At the r2SCAN level, a bismuth atom occupying a tin lattice site (Bi_Sn) in As4 Cd1 Ga2 Sn1 [I-42m, #121] (site fraction 1/5) (remark: doubtful) shows a total spin magnetic moment of the cell of 0.250 Bohr magnetons and a maximum site-projected spin moment of 0.032 Bohr magnetons.